At the r²SCAN level, rhombohedral Ga6 Pt8 Rh1 (R-3) shows a small-sphere absorption in water over the 400–700 nm range of 18 μm²/μm³ and a small-sphere absorption in water over the 700–1350 nm range of 5.4 μm²/μm³.
At the r²SCAN level, trigonal Al3 Pd1 Pt1 (P3m1) shows a small-sphere absorption in water over the 400–700 nm range of 18 μm²/μm³ and a small-sphere absorption in water over the 700–1350 nm range of 8.9 μm²/μm³.
According to r²SCAN, Hf3C2S (P63/mmc) has a small-sphere absorption in water over the 400–700 nm range of 21 μm²/μm³ and a small-sphere absorption in water over the 700–1350 nm range of 6.2 μm²/μm³.
According to r²SCAN, tetragonal Cu1 Pd1 Pt1 Rh1 (P4mm) has a small-sphere absorption in water over the 400–700 nm range of 13 μm²/μm³ and a small-sphere absorption in water over the 700–1350 nm range of 2.6 μm²/μm³.
At the r²SCAN level, rhombohedral Au1 Ir2 Y4 (R-3m) shows a small-sphere absorption in water over the 400–700 nm range of 21 μm²/μm³ and a small-sphere absorption in water over the 700–1350 nm range of 7.3 μm²/μm³.
At the r²SCAN level, orthorhombic Si1 Ta3 (Pnma) shows a small-sphere absorption in water over the 400–700 nm range of 11 μm²/μm³ and a small-sphere absorption in water over the 700–1350 nm range of 4.3 μm²/μm³.
At the r²SCAN level, tetragonal Mg4 Pt15 Sn1 (P4/mmm) shows a small-sphere absorption in water over the 400–700 nm range of 12 μm²/μm³ and a small-sphere absorption in water over the 700–1350 nm range of 4.2 μm²/μm³.
At the r²SCAN level, rhombohedral Ba2 Ni1 Rh1 Zn6 (R-3m) shows a small-sphere absorption in water over the 400–700 nm range of 19 μm²/μm³ and a small-sphere absorption in water over the 700–1350 nm range of 8.5 μm²/μm³.
According to r²SCAN, cubic Ca1 Zn13 (Fm-3c) has a small-sphere absorption in water over the 400–700 nm range of 7.4 μm²/μm³ and a small-sphere absorption in water over the 700–1350 nm range of 2.3 μm²/μm³.
According to r²SCAN, hexagonal B6 Ir9 La2 (P6/mmm) has a small-sphere absorption in water over the 400–700 nm range of 13 μm²/μm³ and a small-sphere absorption in water over the 700–1350 nm range of 5.8 μm²/μm³.
At the r²SCAN level, hexagonal As1 Mn1 Ti1 (P-62m) shows a small-sphere absorption in water over the 400–700 nm range of 16 μm²/μm³ and a small-sphere absorption in water over the 700–1350 nm range of 4.8 μm²/μm³.
According to r²SCAN, tetragonal Au4 Ga3 Sb1 Sr2 (P-4m2) has a small-sphere absorption in water over the 400–700 nm range of 23 μm²/μm³ and a small-sphere absorption in water over the 700–1350 nm range of 4.9 μm²/μm³.
According to r²SCAN, rhombohedral Cu2 Si1 Sr1 (R-3m) has a small-sphere absorption in water over the 400–700 nm range of 28 μm²/μm³ and a small-sphere absorption in water over the 700–1350 nm range of 5.5 μm²/μm³.
At the r²SCAN level, orthorhombic Ba2 Mg1 Zn3 (Cmcm) shows a small-sphere absorption in water over the 400–700 nm range of 20 μm²/μm³ and a small-sphere absorption in water over the 700–1350 nm range of 5.8 μm²/μm³.
At the r²SCAN level, hexagonal B1 Cu2 Ir3 Mg3 (P-62m) shows a small-sphere absorption in water over the 400–700 nm range of 15 μm²/μm³ and a small-sphere absorption in water over the 700–1350 nm range of 6.9 μm²/μm³.
At the r²SCAN level, PdAs4 (P21/c) shows a small-sphere absorption in water over the 400–700 nm range of 12 μm²/μm³ and a small-sphere absorption in water over the 700–1350 nm range of 7.2 μm²/μm³.
According to r²SCAN, orthorhombic Al5 Cu5 Sr2 (Amm2) has a small-sphere absorption in water over the 400–700 nm range of 15 μm²/μm³ and a small-sphere absorption in water over the 700–1350 nm range of 5.4 μm²/μm³.
According to r²SCAN, tetragonal Mn3 Ti1 V2 (P4/mmm) has a small-sphere absorption in water over the 400–700 nm range of 11 μm²/μm³ and a small-sphere absorption in water over the 700–1350 nm range of 5.6 μm²/μm³.
At the r²SCAN level, monoclinic Mg5 Zn1 (Cm) shows a small-sphere absorption in water over the 400–700 nm range of 4.3 μm²/μm³ and a small-sphere absorption in water over the 700–1350 nm range of 1.2 μm²/μm³.
According to r²SCAN, tetragonal Co1 Mn1 P2 Y1 (I-4m2) has a small-sphere absorption in water over the 400–700 nm range of 16 μm²/μm³ and a small-sphere absorption in water over the 700–1350 nm range of 6.4 μm²/μm³.
According to r²SCAN, tetragonal Ga2 Ru1 Sr1 Zn1 (P4/mmm) has a small-sphere absorption in water over the 400–700 nm range of 8.8 μm²/μm³ and a small-sphere absorption in water over the 700–1350 nm range of 2.5 μm²/μm³.
At the r²SCAN level, Sc3Ir2In (P4/mmm) shows a small-sphere absorption in water over the 400–700 nm range of 16 μm²/μm³ and a small-sphere absorption in water over the 700–1350 nm range of 4.4 μm²/μm³.
At the r²SCAN level, tetragonal Ir2 Ta1 V5 (P-4m2) shows a small-sphere absorption in water over the 400–700 nm range of 9.9 μm²/μm³ and a small-sphere absorption in water over the 700–1350 nm range of 2.8 μm²/μm³.
At the r²SCAN level, rhombohedral B6 Eu1 Ni12 (R-3m) shows a small-sphere absorption in water over the 400–700 nm range of 21 μm²/μm³ and a small-sphere absorption in water over the 700–1350 nm range of 5.2 μm²/μm³.
According to r²SCAN, breithauptite (NiSb) (P63/mmc) has a small-sphere absorption in water over the 400–700 nm range of 18 μm²/μm³ and a small-sphere absorption in water over the 700–1350 nm range of 5.0 μm²/μm³.
At the r²SCAN level, monoclinic Mg2 N4 Nb1 Ti1 (P2/m) shows a small-sphere absorption in water over the 400–700 nm range of 6.9 μm²/μm³ and a small-sphere absorption in water over the 700–1350 nm range of 14 μm²/μm³.
At the r²SCAN level, Pb2Sb2O7 (Fd-3m) shows a small-sphere absorption in water over the 400–700 nm range of 2.0 μm²/μm³ and a small-sphere absorption in water over the 700–1350 nm range of 2.4 μm²/μm³.
At the r²SCAN level, Mg5Bi (R32) shows a small-sphere absorption in water over the 400–700 nm range of 7.7 μm²/μm³ and a small-sphere absorption in water over the 700–1350 nm range of 2.2 μm²/μm³.
At the r²SCAN level, tetragonal Ag1 La4 Zn3 (P4/mmm) shows a small-sphere absorption in water over the 400–700 nm range of 22 μm²/μm³ and a small-sphere absorption in water over the 700–1350 nm range of 5.3 μm²/μm³.
According to r²SCAN, BaIr2In2 (I4/mmm) has a small-sphere absorption in water over the 400–700 nm range of 17 μm²/μm³ and a small-sphere absorption in water over the 700–1350 nm range of 5.0 μm²/μm³.
At the r²SCAN level, monoclinic In1 Ni2 Si4 Y4 (C2/m) shows a small-sphere absorption in water over the 400–700 nm range of 14 μm²/μm³ and a small-sphere absorption in water over the 700–1350 nm range of 5.0 μm²/μm³.
At the r²SCAN level, La6SnGe (P4/mmm) shows a small-sphere absorption in water over the 400–700 nm range of 17 μm²/μm³ and a small-sphere absorption in water over the 700–1350 nm range of 4.7 μm²/μm³.